DFT results

Formula	Case	Functional	Remark	Barrier to permeation (highest point of the easiest path through the glass, relative to the free gas) [eV]	Barrier to diffusion (highest point of the easiest path through the glass, relative to the lowest site) [eV]
amorphous SiO2	one Cl2 molecule, at one cell's bottleneck, in a ring of 8 Si and 8 O atoms, centred 2.08 Å from the nearest atom of the undisturbed glass, closest contact Cl to O 2.78 Å	rev-vdW-DF2 on r2SCAN+rVV10 geometries	not checked against measurements; a learned potential made the glass	1.26	1.60